Ca2LaNbO6 [R3], element: O, temperature: 1200, vacancies: 2 / PET-MAD, by classical dynamics (remark: an upper limit) / log10 of the O tracer diffusion coefficient (or its upper bound) at 1200 K with 2% O vacancies, from MD with a universal interatomic potential -6.32 cm²/s / log₁₀ O-ion conductivity (or upper bound) at 1200 K with 2% O vacancies from MD with a universal interatomic potential -0.86 S/cm
Ba2ZrSnO6 [Fm-3m], element: O, temperature: 1200, vacancies: 2 / PET-MAD, by classical dynamics (remark: an upper limit) / log10 of the O tracer diffusion coefficient (or its upper bound) at 1200 K with 2% O vacancies, from MD with a universal interatomic potential -7.83 cm²/s / log₁₀ O-ion conductivity (or upper bound) at 1200 K with 2% O vacancies from MD with a universal interatomic potential -2.40 S/cm
cubic double perovskite GaSr2SbO6, element: O, temperature: 1200, vacancies: 2 / PET-MAD, by classical dynamics (remark: an upper limit) / log10 of the O tracer diffusion coefficient (or its upper bound) at 1200 K with 2% O vacancies, from MD with a universal interatomic potential -6.83 cm²/s / log₁₀ O-ion conductivity (or upper bound) at 1200 K with 2% O vacancies from MD with a universal interatomic potential -1.28 S/cm
orthorhombic PbSrO3 [No. 62], element: O, temperature: 1200, vacancies: 2 / PET-MAD, by classical dynamics (remark: an upper limit) / log10 of the O tracer diffusion coefficient (or its upper bound) at 1200 K with 2% O vacancies, from MD with a universal interatomic potential -6.14 cm²/s / log₁₀ O-ion conductivity (or upper bound) at 1200 K with 2% O vacancies from MD with a universal interatomic potential -0.57 S/cm
rhombohedral CoLaO3 [No. 167], element: O, temperature: 1200, vacancies: 2 / PET-MAD, by classical dynamics (remark: an upper limit) / log10 of the O tracer diffusion coefficient (or its upper bound) at 1200 K with 2% O vacancies, from MD with a universal interatomic potential -8.20 cm²/s / log₁₀ O-ion conductivity (or upper bound) at 1200 K with 2% O vacancies from MD with a universal interatomic potential -2.69 S/cm